DFT results

Formula & System & Functional & Remark & Shift of the onset of the O K-edge absorption (relative to the same atom without the defect, mean over 15 sites) [eV] & Shift of the onset of the O K-edge absorption (relative to the same atom without the defect, lowest of 15 sites) [eV] & Shift of the onset of the O K-edge absorption (relative to the same atom without the defect, highest of 15 sites) [eV] & Scatter (1σ) of the shift of the onset of the O K-edge absorption (over 15 sites) [eV] & Shift of the onset of the O K-edge absorption (relative to the same atom without the defect, mean over the 3 sites where it's bonded to 2 In and 1 Ga) [eV] & Shift of the onset of the O K-edge absorption (relative to the same atom without the defect, mean over the 4 sites where it's bonded to 1 In, 1 Ga and 1 Zn) [eV] \\
\hline
InGaZnO4 (amorphous, low density, 4.75 g/cm³) & O atom (of those within 4 Å) whose 1s level changes most at an O vacancy (charge 0) & LAK with a full core hole on r2SCAN geometries & such values missed their lab check; a learned potential made the glass; some sites aren't minima in HSE06; some sites include a lasting rearrangement of the glass & -0.34 & -1.03 & 0.22 & 0.36 & -0.22 & -0.52 \\